| compound | case | method | remark | potential energy (relative to the slab at rest and the projectile far away) [eV] |
|---|---|---|---|---|
| β-Si3N4(0001) with 6.0 F per nm² and 6.0 NH per nm² | one impact of a neutral 50 eV Ar atom, impinging normally, impact parameters 0.15 Å (H, 0.7 Å above the top) and 0.52 Å (N, 0.2 Å below the top), slab 0 K, at the peak-force instant for the projectile | r2SCAN+rVV10 on r2SCAN geometries | not checked against measurements; one trajectory, not a mean | 11.64 |